Computed values

Task: estimate the RPBE ΔSCF on r2SCAN+rVV10 geometries result for an O atom (bonded to C, and to Ru of the surface) of intact adsorbed EtCOOH on bare Ru(0001) slab (adsorbed at a surface density of 0.99 × 10¹⁴ per cm²) (remark: its lab check passed, but had no case like this).
Answer: O 1s core-level binding energy relative to E_F (calibrated against one experimental peak) 532.17 eV

Q: What does PBEsol ΔSCF on r2SCAN+rVV10 geometries give for a surface W atom (bonded to 10 W, and to C of the adsorbate; 0.1 Å above the adsorbate-free surface's top heavy atom) beside intact adsorbed pyridine on bare W(110) slab (adsorbed at a surface density of 0.88 × 10¹⁴ per cm²) (remark: its lab check passed, but had no case like this)?
A: The W 4f7/2 core-level binding energy relative to E_F (calibrated against one experimental peak) is 31.31 eV and the W 4f7/2 binding energy shift relative to the substrate peak is -0.08 eV.

Q: What does HISS give for chlorine substituting for oxygen in amorphous indium zinc oxide with In:Zn = 1:5 (fourfold oxygen site, bonds before substitution 1.96, 1.98 and 2.00 Å to Zn and 2.23 Å to In, ε_F at the CBM, ½Cl₂ and ½O₂ as references) (remark: a learned potential made the glass; not checked against measurements; one site in one model; includes a lasting rearrangement of the glass)?
A: The formation energy in charge state -1 is 4.54 eV.

Task: estimate the ωB97M-V//r2SCAN+rVV10 with a CCSD(T) cluster correction result for the etch step (*Si)GeF3 + HF(g) → *SiH + GeF4(g) (HF breaking the last Ge-Si back bond; once the site has reacted with 2 F2) on Si0.5Ge0.5(100)-(2×1), with one F on each dimer atom (at a site where one Ge atom starts bonded to F at 1.70, F at 1.74, F at 1.75, Si at 2.38 Å, 1.22 nm² cell) (remark: r2SCAN+rVV10 missed its lab check on barriers; one random arrangement of the alloy).
Answer: E_a from the adsorbed state 2.43 eV, transition state energy with respect to the separated reactants 2.13 eV, E_TS − E_products(ads) 2.66 eV and maximum energy climb along the path through desorption, from any state to a later one 2.43 eV

Task: estimate the ωB97M-V//ωB97X-D3(BJ) result for the gas-phase dissociative ionization e⁻ + SnMe(NH2)2 → Sn(NH2)2⁺ + CH3 + 2 e⁻ (remark: not checked against measurements).
Answer: thermodynamic energy threshold E_thr at 0 K 9.35 eV

Q: What does B2GP-PLYP-D3(BJ)//ωB97X-D3(BJ) give for the gas-phase dissociative ionization e⁻ + GeMe(NH2)2 → GeMe(NH2)⁺ + NH2 + 2 e⁻ (remark: not checked against measurements)?
A: The thermodynamic energy threshold E_thr at 0 K is 10.00 eV.

Task: estimate the ωB97M-V//r2SCAN+rVV10 with a CCSD(T) cluster correction result for the reaction N-SiH3* + H → N-SiH2* + H2 (hydrogen abstraction by a radical; following N-H* + SiH3(NiPr2) → N-SiH3* + HNiPr2; the grafted Si is bonded to one NH of the surface) on β-phase Si₃N₄(0001) with surface group densities of 6.0 nm⁻² (NH₂) and 6.0 nm⁻² (NH) (surface supercell of 1.50 nm²) (remark: not checked against measurements; no saddle was found).
Answer: overall barrier height, largest energy difference between any state and a later, higher one, counting desorption 0.06 eV

Task: estimate the r2SCAN+rVV10 result for a slab of Mo(110) with preadsorbed O (0.50 ML, 2×1 pattern, threefold hollow positions) and 7.2 F atoms subsequently adsorbed per nm² (cell area 1.12 nm²) (remark: a rebuilt layer, which a real surface needn't reach; this method missed its lab check on level shifts).
Answer: work function Φ 5.94 eV and work function change relative to the unmodified surface 0.77 eV

Q: What does PBE0-D3(BJ)//ωB97X-D3(BJ) give for dissociative electron capture by MoCl(NH₂) in the gas phase giving MoCl + NH₂⁻ (remark: not checked against measurements)?
A: The thermodynamic energy threshold E_thr at 0 K is 2.77 eV.

Q: What does DFT-PBEsol give for A15 IrMo₃ (remark: the lattice has imaginary phonons at 295 K in one or more functionals)?
A: The lattice parameter a is 4.9406 Å.
As measured, IrMo3 (Pm-3n) has a = 4.959 Å (A15).

Task: estimate the HSE06-D3(BJ)//r2SCAN+rVV10 result for the reaction Zr(OiPr)2* + F* + iPrOH(g) → Zr(OiPr)3* + HF(g) at a top Zr atom (originally bonded to 6 F) on β-ZrF₄(100) surface (cell area 1.54 nm²) (remark: not checked against measurements; a state may be metastable).
Answer: ligand-uptake reaction energy 0.67 eV

Q: What does DFT (r2SCAN) give for an ordinary carbon-carbon bond near the boundary between SiO₂ and the polar faces of the 4H polytype of SiC (model 4) (1.1 Å into the 4H-SiC from interface 1, the Si face, (0001), of 4H-SiC against SiO2, total charge 0, reaction: C-C + H2O → C-OH + H-C) (remark: one path at one site in one model; only H's modes are counted, with one too many at the saddle; not checked against measurements)?
A: The zero-point energy of the transition state minus that of the reactant state, with hydrogen is -0.040 eV, the zero-point energy correction to the forward activation energy, with deuterium is -0.028 eV, the ZPVE correction to the reverse reaction barrier with H is -0.020 eV, the ΔE_ZPE,rev (D) is -0.014 eV, the zero-point energy correction to the reaction energy, with hydrogen is -0.020 eV and the ZPE correction to the reaction energy (D) is -0.014 eV.

Q: What does r2SCAN ΔSCF on r2SCAN+rVV10 geometries give for a surface Zn atom (bonded to 3 O, and to O of the adsorbate; 1.4 Å below the adsorbate-free surface's top heavy atom; one of 3 alike) beside the adsorbed product of the step OH* + MeSO3H → O3SMe* + H2O on hydroxylated wurtzite ZnO(0001) surface with 5.6 OH per nm² in bridge sites (adsorbed at a surface density of 0.92 × 10¹⁴ per cm²) (remark: its lab check passed, but had no case like this; the slab has an unscreened polarization field; the slab's own field lowers the top's lines by roughly 0.2 eV against the substrate's; the product may have lower forms)?
A: The Zn 2p3/2 binding energy shift relative to the substrate peak is 0.67 eV and the initial-state part of BE(Zn 2p3/2) − BE(substrate Zn 2p3/2) is 0.48 eV.

Q: What does PBEsol + defect scattering theory give for the Co vacancy (V_Co) in CoSi (P2₁3, no. 198) (remark: not checked against measurements; only the initial slope, as a whole at.% may add far less)?
A: The residual resistivity per atomic percent in the dilute limit is 123 μΩ cm per at.%.

Q: What does ωB97M-V without VV10//ωB97X-D3(BJ) give for gaseous GaFI2 (name: fluorodiiodogallium) (remark: not checked against measurements)?
A: The mean static electronic polarizability volume α′ is 14.5 Å3.

Task: estimate the harmonic transition-state theory on rev-vdW-DF2 result for *CH₃CCH → *CH₂CCH + *H over Rh(211) (remark: this method missed its lab check on barriers).
Answer: log10 of the forward rate constant in s⁻¹ at 200 °C 7.8, log10 of the forward rate constant in s⁻¹ at 300 °C 8.6, log10 of the forward rate constant in s⁻¹ at 400 °C 9.2, 300 °C reverse rate constant per site at unit coverages, log10(k/s⁻¹) 7.3 and log10 of the probability of reaction per surface impingement from the gas at 300 °C 0.0